According to ωB97M-V//PBE0-D3(BJ), the gas-phase reaction SiI2(CH3)2 → SiI2CH3 + CH3 (remark: not checked against measurements) has a reaction enthalpy at 298 K of 377.0 kJ/mol.

According to r2SCAN-D4//PBE0-D3(BJ), the gas-phase reaction AsCl3 + H2O → AsCl2(OH) + HCl (remark: not checked against measurements) has a reaction enthalpy at 298 K of 15.5 kJ/mol.

According to PBE0-D3(BJ)//ωB97X-D3(BJ), the vapor-phase ligand metathesis of MoOCl4 with BH3 giving MoH(O)Cl3 and BH2Cl (remark: not checked against measurements) has an enthalpy of reaction at 298 K of -49.3 kJ/mol.

According to CCSD(T)//PBE0-D3(BJ), the gas-phase reaction RuCp2 → Ru(cyclo[CCHCHCHCH])Cp + H (remark: not checked against measurements) has a reaction enthalpy at 298 K of 480.1 kJ/mol.

At the r2SCAN-D4//PBE0-D3(BJ) level, the gas-phase reaction CoCp2 → Co + [CH]1[CH][CH][CH]([CH]2[CH][CH][CH][CH]2)[CH]1 (remark: not checked against measurements; a ground state's spin is unsure) shows a reaction enthalpy at 298 K of 486.9 kJ/mol.

According to CCSD(T)//PBE0-D3(BJ), the gas-phase reaction Al(CH3CH(CH2)CH3)3 → Al(CH3CH(CH2)CH3) + CH3CH(CH3)CH2CH2CH(CH3)CH3 (remark: not checked against measurements) has a reaction enthalpy at 298 K of 131.9 kJ/mol.

According to PBE0-D3(BJ), the gas-phase reaction Mo(PhMe)2 → Mo(cyclo[C(CH2)CHCHCHCHCH])(PhMe) + H (remark: not checked against measurements) has a reaction enthalpy at 298 K of 352.5 kJ/mol and a ΔS_rxn (298 K, 1 bar) of 132 J/(mol K).

According to PBE0-D3(BJ)//ωB97X-D3(BJ), the gas-phase reaction Hf(CH3)2Cp2 + cyclo[OSiH2OSiH2] → Hf(OSiH2OSiH2CH3)(CH3)Cp2 (second reactant: a molecular model of a siloxane ring of two Si; surface modeled: silica) (remark: not checked against measurements) has an enthalpy of reaction at 298 K of -218.5 kJ/mol.

According to RPBE//PBE0-D3(BJ), the gas-phase reaction PtO → Pt + O (remark: not checked against measurements; spin-orbit coupling is treated only roughly; a ground state's spin is unsure) has a reaction enthalpy at 298 K of 407.3 kJ/mol.

According to ωB97M-V//PBE0-D3(BJ), the gas-phase reaction SiI4 → SiI3 + I has a reaction enthalpy at 298 K of 263.0 kJ/mol.

At the ωB97M(2)//PBE0-D3(BJ) level, the gas-phase reaction AsH2(OMe) → AsH3 + HCHO (remark: not checked against measurements) shows a reaction enthalpy at 298 K of 63.7 kJ/mol.

At the PBE0-D3(BJ)//ωB97X-D3(BJ) level, the gas-phase insertion MoF5 + SiH2 → Mo(SiH2F)F4 (remark: the same calculation in ωB97M-V missed its lab check on transition metals' reaction enthalpies) shows an enthalpy of reaction at 298 K of -291.7 kJ/mol.